Calculated properties

According to DD-PBE0 on HSE06 geometries, Ge on a lattice site next to Zn on a lattice site (Ge_Si–Zn_Si) in Si-I (charge 0, spin 1, about Cs symmetry, nucleus: Si with 4 Si at 2.36 to 2.37 Å, 6.68 Å from the atom with the most spin, mean of 2 alike) (remark: the ground state is unsure; the isotropic part lacks core polarization) has an isotropic HFCC of ²⁹Si of -4.78 MHz and an axial component b of the ²⁹Si hyperfine tensor (A∥ = a + 2b) of -2.17 MHz.